Calculated properties

DFT (LDA) run on Al3CoTaTi in Amm2, No. 38, (010) slab, thickness t = 3.8 Å finished: density of states within about 0.2 eV of the Fermi energy = 0.776 states/eV per atom, maximum atom-resolved spin moment = 0.001 μ_B
DFT-PBEsol run on MnP-type PdSi in Pnma, No. 62, (100) slab, thickness t = 11.1 Å finished: density of states within about 0.2 eV of the Fermi energy = 0.364 states/eV per atom
DFT-PBE run on NbTaCN in R3m, No. 160, (11-20) slab, thickness t = 9.4 Å finished: density of states within about 0.2 eV of the Fermi energy = 0.446 states/eV per atom
DFT-PBEsol run on MoW2N3 in P-6m2, No. 187, (11-20) slab, thickness t = 4.3 Å finished: density of states within about 0.2 eV of the Fermi energy = 0.636 states/eV per atom
DFT-PBE run on WSiC2 in P63mc, No. 186, (10-10) slab, thickness t = 13.4 Å finished: density of states within about 0.2 eV of the Fermi energy = 0.437 states/eV per atom
WC run on Ta in Im-3m, No. 229 finished: density of states within about 0.2 eV of the Fermi energy = 1.311 states/eV per atom, mean magnitude of the group velocity on the Fermi surface = 6.152 10⁵ m/s
DFT-PBEsol run on SnCuAg2 in Pmn21, No. 31, (100) slab, thickness t = 9.2 Å finished: density of states within about 0.2 eV of the Fermi energy = 0.249 states/eV per atom
rev-vdW-DF2 run on CuSnO2 in P4mm, sheet, 2 layers (remark: doubtful) finished: density of states within about 0.2 eV of the Fermi energy = 0.326 states/eV per atom